According to r2SCAN+rVV10 shifted to the HSE06 gap, Cu2Mo(NH3)4(CN)8 [Fdd2] has an optical absorption edge at 1 μm⁻¹ (direct transitions only) of 2.99 eV, a computed absorption onset relative to the band gap of 0.02 eV, an optical absorption edge at 10 μm⁻¹ (direct transitions only) of 5.55 eV, a direct-transition absorption coefficient α(589 nm) of 0.00 per μm and a maximum theoretical PV efficiency for a 0.5-micrometer-thick absorber (direct absorption only) of 2.1 %.
According to r2SCAN shifted to the HSE06 gap, Sr2Pd(OH)8 [P21/c] has an optical absorption edge at 1 μm⁻¹ (direct transitions only) of 4.18 eV, a computed absorption onset relative to the band gap of 0.13 eV, an optical absorption edge at 10 μm⁻¹ (direct transitions only) of 4.34 eV, a direct-transition absorption coefficient α(589 nm) of 0.00 per μm and a maximum theoretical PV efficiency for a 0.5-micrometer-thick absorber (direct absorption only) of 0.0 %.
According to r2SCAN+U shifted to the HSE06 gap, La3CoO6 [Cmc21] has an optical absorption edge at 1 μm⁻¹ (direct transitions only) of 3.43 eV, a computed absorption onset relative to the band gap of 0.12 eV, an optical absorption edge at 10 μm⁻¹ (direct transitions only) of 4.04 eV, a direct-transition absorption coefficient α(589 nm) of 0.00 per μm and a maximum theoretical PV efficiency for a 0.5-micrometer-thick absorber (direct absorption only) of 1.3 %.
According to r2SCAN+U shifted to the HSE06 gap, KCo(HCO2)3 [P6322] has an optical absorption edge at 1 μm⁻¹ (direct transitions only) of 4.94 eV, a computed absorption onset relative to the band gap of 0.03 eV, an optical absorption edge at 10 μm⁻¹ (direct transitions only) of 6.07 eV, a direct-transition absorption coefficient α(589 nm) of 0.00 per μm and a maximum theoretical PV efficiency for a 0.5-micrometer-thick absorber (direct absorption only) of 0.0 %.
At the r2SCAN shifted to the HSE06 gap level, SrNb2O6 [P21/c] shows an optical absorption edge at 1 μm⁻¹ (direct transitions only) of 4.79 eV, a computed absorption onset relative to the band gap of 0.26 eV, an optical absorption edge at 10 μm⁻¹ (direct transitions only) of 5.00 eV, a direct-transition absorption coefficient α(589 nm) of 0.00 per μm and a maximum theoretical PV efficiency for a 0.5-micrometer-thick absorber (direct absorption only) of 0.0 %.
At the r2SCAN+U shifted to the HSE06 gap level, BaAcCrO4 [I4mm] shows an optical absorption edge at 1 μm⁻¹ (direct transitions only) of 4.42 eV, a computed absorption onset relative to the band gap of 0.55 eV, an optical absorption edge at 10 μm⁻¹ (direct transitions only) of 5.36 eV, a direct-transition absorption coefficient α(589 nm) of 0.00 per μm and a maximum theoretical PV efficiency for a 0.5-micrometer-thick absorber (direct absorption only) of 0.0 %.
At the r2SCAN shifted to the HSE06 gap level, LiSbSiO5 [C2/c] shows an optical absorption edge at 1 μm⁻¹ (direct transitions only) of 5.63 eV, a computed absorption onset relative to the band gap of 0.80 eV, an optical absorption edge at 10 μm⁻¹ (direct transitions only) of 6.46 eV, a direct-transition absorption coefficient α(589 nm) of 0.00 per μm and a maximum theoretical PV efficiency for a 0.5-micrometer-thick absorber (direct absorption only) of 0.0 %.
At the r2SCAN shifted to the HSE06 gap level, RbHgAlF6 [P312] shows an optical absorption edge at 1 μm⁻¹ (direct transitions only) of 5.71 eV, a computed absorption onset relative to the band gap of 0.43 eV, an optical absorption edge at 10 μm⁻¹ (direct transitions only) of 6.68 eV, a direct-transition absorption coefficient α(589 nm) of 0.00 per μm and a maximum theoretical PV efficiency for a 0.5-micrometer-thick absorber (direct absorption only) of 0.0 %.
According to r2SCAN+U shifted to the HSE06 gap, Cs3CoF5 [I4/mcm] has an optical absorption edge at 1 μm⁻¹ (direct transitions only) of 5.34 eV, a computed absorption onset relative to the band gap of 0.19 eV, an optical absorption edge at 10 μm⁻¹ (direct transitions only) of 8.07 eV, a direct-transition absorption coefficient α(589 nm) of 0.00 per μm and a maximum theoretical PV efficiency for a 0.5-micrometer-thick absorber (direct absorption only) of 0.0 %.
At the r2SCAN shifted to the HSE06 gap level, K3CaHg2F9 [P-3m1] shows an optical absorption edge at 1 μm⁻¹ (direct transitions only) of 4.31 eV, a computed absorption onset relative to the band gap of 0.35 eV, an optical absorption edge at 10 μm⁻¹ (direct transitions only) of 6.05 eV, a direct-transition absorption coefficient α(589 nm) of 0.00 per μm and a maximum theoretical PV efficiency for a 0.5-micrometer-thick absorber (direct absorption only) of 0.0 %.
According to r2SCAN shifted to the HSE06 gap, CsB3O5 [P212121] has an optical absorption edge at 1 μm⁻¹ (direct transitions only) of 7.82 eV, a computed absorption onset relative to the band gap of 0.60 eV, an optical absorption edge at 10 μm⁻¹ (direct transitions only) of 8.48 eV, a direct-transition absorption coefficient α(589 nm) of 0.00 per μm and a maximum theoretical PV efficiency for a 0.5-micrometer-thick absorber (direct absorption only) of 0.0 %.
According to r2SCAN shifted to the HSE06 gap, ordered Ga0.25Al0.75N [Pm] has an optical absorption edge at 1 μm⁻¹ (direct transitions only) of 4.95 eV, a computed absorption onset relative to the band gap of 0.02 eV, an optical absorption edge at 10 μm⁻¹ (direct transitions only) of 5.73 eV, a direct-transition absorption coefficient α(589 nm) of 0.00 per μm and a maximum theoretical PV efficiency for a 0.5-micrometer-thick absorber (direct absorption only) of 0.0 %.
At the r2SCAN+rVV10 shifted to the HSE06 gap level, PbHg2Cl6 [P-1] shows an optical absorption edge at 1 μm⁻¹ (direct transitions only) of 3.87 eV, a computed absorption onset relative to the band gap of 0.30 eV, an optical absorption edge at 10 μm⁻¹ (direct transitions only) of 4.28 eV, a direct-transition absorption coefficient α(589 nm) of 0.00 per μm and a maximum theoretical PV efficiency for a 0.5-micrometer-thick absorber (direct absorption only) of 0.1 %.
At the r2SCAN+rVV10 shifted to the HSE06 gap level, Na2(HPO3F)2·5H2O [C2/c] shows an optical absorption edge at 1 μm⁻¹ (direct transitions only) of 7.67 eV, a computed absorption onset relative to the band gap of 0.35 eV, an optical absorption edge at 10 μm⁻¹ (direct transitions only) of 9.29 eV, a direct-transition absorption coefficient α(589 nm) of 0.00 per μm and a maximum theoretical PV efficiency for a 0.5-micrometer-thick absorber (direct absorption only) of 0.0 %.
At the r2SCAN+rVV10 shifted to the HSE06 gap level, YSeCl [Pmmn] shows an optical absorption edge at 1 μm⁻¹ (direct transitions only) of 3.83 eV, a computed absorption onset relative to the band gap of 0.66 eV, an optical absorption edge at 10 μm⁻¹ (direct transitions only) of 3.99 eV, a direct-transition absorption coefficient α(589 nm) of 0.00 per μm and a maximum theoretical PV efficiency for a 0.5-micrometer-thick absorber (direct absorption only) of 0.3 %.
According to r2SCAN+U shifted to the HSE06 gap, Cs2KV3F12 [P-1] has an optical absorption edge at 1 μm⁻¹ (direct transitions only) of 3.34 eV, a computed absorption onset relative to the band gap of 0.00 eV, an optical absorption edge at 10 μm⁻¹ (direct transitions only) of 3.49 eV, a direct-transition absorption coefficient α(589 nm) of 0.00 per μm and a maximum theoretical PV efficiency for a 0.5-micrometer-thick absorber (direct absorption only) of 1.5 %.
At the r2SCAN+rVV10 shifted to the HSE06 gap level, C18H9Cl2N3O3 [P-1] shows an optical absorption edge at 1 μm⁻¹ (direct transitions only) of 3.98 eV, a computed absorption onset relative to the band gap of 0.06 eV, an optical absorption edge at 10 μm⁻¹ (direct transitions only) of 4.17 eV, a direct-transition absorption coefficient α(589 nm) of 0.00 per μm and a maximum theoretical PV efficiency for a 0.5-micrometer-thick absorber (direct absorption only) of 0.0 %.
According to r2SCAN shifted to the HSE06 gap, Na3Y2RhO6 [C2/m] has an optical absorption edge at 1 μm⁻¹ (direct transitions only) of 3.88 eV, a computed absorption onset relative to the band gap of 0.15 eV, an optical absorption edge at 10 μm⁻¹ (direct transitions only) of 4.00 eV, a direct-transition absorption coefficient α(589 nm) of 0.00 per μm and a maximum theoretical PV efficiency for a 0.5-micrometer-thick absorber (direct absorption only) of 0.2 %.
At the r2SCAN+rVV10 shifted to the HSE06 gap level, C16H20Cl2CuN4O10 [P-1] shows an optical absorption edge at 1 μm⁻¹ (direct transitions only) of 4.40 eV, a computed absorption onset relative to the band gap of 0.47 eV, an optical absorption edge at 10 μm⁻¹ (direct transitions only) of 4.47 eV, a direct-transition absorption coefficient α(589 nm) of 0.00 per μm and a maximum theoretical PV efficiency for a 0.5-micrometer-thick absorber (direct absorption only) of 0.0 %.
At the r2SCAN shifted to the HSE06 gap level, K3Ag3ZnF8 [R-3m] shows an optical absorption edge at 1 μm⁻¹ (direct transitions only) of 4.64 eV, a computed absorption onset relative to the band gap of 0.72 eV, an optical absorption edge at 10 μm⁻¹ (direct transitions only) of 6.81 eV, a direct-transition absorption coefficient α(589 nm) of 0.00 per μm and a maximum theoretical PV efficiency for a 0.5-micrometer-thick absorber (direct absorption only) of 0.0 %.
According to r2SCAN+U+rVV10 shifted to the HSE06 gap, RbMnRhCl6 [P312] has an optical absorption edge at 1 μm⁻¹ (direct transitions only) of 3.34 eV, a computed absorption onset relative to the band gap of 0.09 eV, an optical absorption edge at 10 μm⁻¹ (direct transitions only) of 3.59 eV, a direct-transition absorption coefficient α(589 nm) of 0.00 per μm and a maximum theoretical PV efficiency for a 0.5-micrometer-thick absorber (direct absorption only) of 2.0 %.
According to r2SCAN shifted to the HSE06 gap with spin–orbit coupling, PbAsF5 [P1] has an optical absorption edge at 1 μm⁻¹ (direct transitions only) of 5.57 eV, a computed absorption onset relative to the band gap of 0.23 eV, an optical absorption edge at 10 μm⁻¹ (direct transitions only) of 5.73 eV, a direct-transition absorption coefficient α(589 nm) of 0.00 per μm and a maximum theoretical PV efficiency for a 0.5-micrometer-thick absorber (direct absorption only) of 0.0 %.
According to r2SCAN+rVV10 shifted to the HSE06 gap, K3Pm2YSe6 [C2/m] (remark: 4f levels left out) has an optical absorption edge at 1 μm⁻¹ (direct transitions only) of 3.36 eV, a computed absorption onset relative to the band gap of 0.69 eV, an optical absorption edge at 10 μm⁻¹ (direct transitions only) of 3.48 eV, a direct-transition absorption coefficient α(589 nm) of 0.00 per μm and a maximum theoretical PV efficiency for a 0.5-micrometer-thick absorber (direct absorption only) of 1.6 %.
At the r2SCAN+rVV10 shifted to the HSE06 gap level, Tl2HfBr4Cl2 [C2/m] shows an optical absorption edge at 1 μm⁻¹ (direct transitions only) of 4.45 eV, a computed absorption onset relative to the band gap of 0.31 eV, an optical absorption edge at 10 μm⁻¹ (direct transitions only) of 4.62 eV, a direct-transition absorption coefficient α(589 nm) of 0.00 per μm and a maximum theoretical PV efficiency for a 0.5-micrometer-thick absorber (direct absorption only) of 0.0 %.
At the r2SCAN shifted to the HSE06 gap with spin–orbit coupling level, Na2UTiO6 [R3] shows an optical absorption edge at 1 μm⁻¹ (direct transitions only) of 3.74 eV, a computed absorption onset relative to the band gap of 0.08 eV, an optical absorption edge at 10 μm⁻¹ (direct transitions only) of 4.59 eV, a direct-transition absorption coefficient α(589 nm) of 0.00 per μm and a maximum theoretical PV efficiency for a 0.5-micrometer-thick absorber (direct absorption only) of 0.4 %.
According to r2SCAN shifted to the HSE06 gap, RbLiTiO3 [Cmcm] has an optical absorption edge at 1 μm⁻¹ (direct transitions only) of 5.25 eV, a computed absorption onset relative to the band gap of 0.12 eV, an optical absorption edge at 10 μm⁻¹ (direct transitions only) of 5.38 eV, a direct-transition absorption coefficient α(589 nm) of 0.00 per μm and a maximum theoretical PV efficiency for a 0.5-micrometer-thick absorber (direct absorption only) of 0.0 %.
At the r2SCAN shifted to the HSE06 gap with spin–orbit coupling level, Ba2SrUO6 [P21/c] shows an optical absorption edge at 1 μm⁻¹ (direct transitions only) of 4.47 eV, a computed absorption onset relative to the band gap of 0.64 eV, an optical absorption edge at 10 μm⁻¹ (direct transitions only) of 5.47 eV, a direct-transition absorption coefficient α(589 nm) of 0.00 per μm and a maximum theoretical PV efficiency for a 0.5-micrometer-thick absorber (direct absorption only) of 0.0 %.
At the r2SCAN+rVV10 shifted to the HSE06 gap level, Ba7B4S13 [C2/c] shows an optical absorption edge at 1 μm⁻¹ (direct transitions only) of 3.57 eV, a computed absorption onset relative to the band gap of 0.18 eV, an optical absorption edge at 10 μm⁻¹ (direct transitions only) of 4.12 eV, a direct-transition absorption coefficient α(589 nm) of 0.00 per μm and a maximum theoretical PV efficiency for a 0.5-micrometer-thick absorber (direct absorption only) of 1.2 %.
According to r2SCAN shifted to the HSE06 gap, K3Gd(BO3)2 [Pnnm] has an optical absorption edge at 1 μm⁻¹ (direct transitions only) of 5.76 eV, a computed absorption onset relative to the band gap of 0.95 eV, an optical absorption edge at 10 μm⁻¹ (direct transitions only) of 6.85 eV, a direct-transition absorption coefficient α(589 nm) of 0.00 per μm and a maximum theoretical PV efficiency for a 0.5-micrometer-thick absorber (direct absorption only) of 0.0 %.
According to r2SCAN+rVV10 shifted to the HSE06 gap, SbXeF7 [P21/c] has an optical absorption edge at 1 μm⁻¹ (direct transitions only) of 4.92 eV, a computed absorption onset relative to the band gap of 0.23 eV, an optical absorption edge at 10 μm⁻¹ (direct transitions only) of 5.94 eV, a direct-transition absorption coefficient α(589 nm) of 0.00 per μm and a maximum theoretical PV efficiency for a 0.5-micrometer-thick absorber (direct absorption only) of 0.0 %.
At the r2SCAN+rVV10 shifted to the HSE06 gap level, C17H12Mn2O5 [Pmn21] shows an optical absorption edge at 1 μm⁻¹ (direct transitions only) of 3.29 eV, a computed absorption onset relative to the band gap of 0.09 eV, an optical absorption edge at 10 μm⁻¹ (direct transitions only) of 3.40 eV, a direct-transition absorption coefficient α(589 nm) of 0.00 per μm and a maximum theoretical PV efficiency for a 0.5-micrometer-thick absorber (direct absorption only) of 2.4 %.
According to r2SCAN+rVV10 shifted to the HSE06 gap, Cs6Cd2O5 [Cm] has an optical absorption edge at 1 μm⁻¹ (direct transitions only) of 2.90 eV, a computed absorption onset relative to the band gap of 0.24 eV, an optical absorption edge at 10 μm⁻¹ (direct transitions only) of 3.47 eV, a direct-transition absorption coefficient α(589 nm) of 0.00 per μm and a maximum theoretical PV efficiency for a 0.5-micrometer-thick absorber (direct absorption only) of 5.3 %.